| Compound | Space group | Case | Theory | Remark | Ionisation energy [eV] |
|---|---|---|---|---|---|
| LiMn2O4 | C2/m | (110) surface, ending in Li over 3 O, from the bulk band edges | r2SCAN+U | - | 5.80 |
| Al(OH)2I·2H2O | C2/c | (110) surface, ending in H over I, from the bulk band edges | HSE | - | 7.66 |
| La2MgZnS5 | Cmc21 | (100) surface, ending in La2MgZnS5 over La2MgZnS5, from the bulk band edges | HSE | - | 5.43 |
| (100)-oriented SnRuTe surface | P21/c, #14 | Te-terminated, with Ru beneath, from the bulk band edges | HSE | - | 5.09 |
| (10-1)-oriented Nd2CoMnO6 surface | P21/c, #14 | O-terminated, with O, O and Nd2CoMn beneath, from the bulk band edges | HSE | 4f levels left out | 6.08 |
| Ba5Nb2O10 | Cmc21 | (010) surface, ending in O over 2 Ba and O, from the bulk band edges | r²SCAN | - | 3.70 |
| (111)-oriented Mg6Se5S surface | C2/m, #12 | Mg2Se2-terminated, with Mg2SeS beneath, from the bulk band edges | HSE | - | 5.68 |
| C10H18Cu2N4O10 | P-1 | (100) surface, ending in H (out of CuH2C) over H (out of HO2), N (out of NH), H (out of NH), 2 O (out of HO2), CuHC (out of CuH2C) and H, from the bulk band edges | HSE | - | 6.42 |
| stannite Cu2ZnSiTe4 | I-42m | (110) surface, ending in ZnSiTe2 over Cu2Te2, from the bulk band edges | HSE | - | 5.14 |
| (110)-oriented CaFeOSe surface | Cmc21, #36 | O-terminated, with Fe beneath, from the bulk band edges | r²SCAN | - | 4.56 |
| Ba2Cu(OH)6 | P21/c | (001) surface, ending in half a plane of H over O, from the bulk band edges | r²SCAN | - | 4.02 |
| (0001)-oriented SrMg2Bi2 surface | P-3m1, #164 | Mg-terminated, with Bi beneath, from the bulk band edges | r2SCAN+rVV10 | - | 3.89 |
| (110)-oriented Ag2CuPSe4 surface | I-4, #82 | Se-terminated, with AgP beneath, from the bulk band edges | HSE | - | 6.14 |
| (010)-oriented Sr2Sn(OH)8 surface | P21/c, #14 | H-terminated, with O beneath, from the bulk band edges | r²SCAN | - | 6.02 |
| (110)-oriented BaGe2F6 surface | C2/c, #15 | terminated by half a layer of F, with GeF beneath, from the bulk band edges | r²SCAN | - | 6.63 |
| (110)-oriented BaSbO2Cl surface | Cmcm, #63 | Ba-terminated, with Cl beneath, from the bulk band edges | r²SCAN | - | 3.89 |
| PbGaO(BO3) | Pnma, #62 | (101) surface, O-terminated, with B, Pb, 2 O, Pb and O beneath, from the bulk band edges | HSE | - | 7.43 |
| (001)-oriented BaAg2CuV2O8 surface | P-1, #2 | terminated by half a layer of Cu, with O, O, Ag, O, V, O and Ba beneath, from the bulk band edges | HSE | - | 6.63 |
| (1-10)-oriented Cu4Mo5O17 surface | P-1, #2 | O-terminated, with Cu, O and 2 O beneath, from the bulk band edges | HSE | - | 6.72 |
| (10-1)-oriented RbMnF4·H2O surface | C2/c, #15 | H-terminated, with HO beneath, from the bulk band edges | r2SCAN+U | - | 6.23 |
| (10-11)-oriented YZnPO surface | R-3m, #166 | Zn-terminated, with P and O beneath, from the bulk band edges | r²SCAN | - | 3.88 |
| (10-10)-oriented La6NiGe2S14 surface | P3, #143 | S-terminated, with S and La beneath, from the bulk band edges | r²SCAN | - | 5.90 |
| InAlN2 | I-42d | (101) surface, ending in half a plane of N over In, from the bulk band edges | r²SCAN | - | 4.85 |
| Ba2InAlO5 | P63/mmc | (0001) surface, ending in Al over 3 O, from the bulk band edges | HSE | - | 5.33 |
| (10-11)-oriented Ba2MnB6O12 surface | R-3, #148 | O-terminated, with O beneath, from the bulk band edges | HSE | - | 6.12 |
| SrCuTeF | P4/nmm | (102) surface, ending in CuF over Te, from the bulk band edges | HSE | - | 4.27 |
| (010)-oriented columbite-type ZnV2O6 surface | - | terminated by 2 O, with 4 O beneath, from the bulk band edges | r²SCAN | - | 8.69 |
| (001)-oriented RbIn3S5 surface | P2/m, #10 | terminated by half a layer of Rb, with S beneath, from the bulk band edges | r2SCAN+rVV10 | - | 5.35 |
| (001)-oriented Ba8Bi4OF2 surface | I4/mmm, #139 | Ba-terminated, with Bi beneath, from the bulk band edges | r2SCAN+rVV10 | - | 2.80 |
| (100)-oriented rock-salt CaSe surface | Fm-3m, #225 | CaSe-terminated, with CaSe beneath, from the bulk band edges | r2SCAN+rVV10 | - | 4.92 |
| Cu2Sc2O5 | Pna21 | (100) surface, ending in O over Cu, Sc and O, from the bulk band edges | HSE | - | 6.69 |
| (010)-oriented MgZnSe2 surface | Pmc21, #26 | ZnSe-terminated, with MgSe beneath, from the bulk band edges | HSE | - | 6.86 |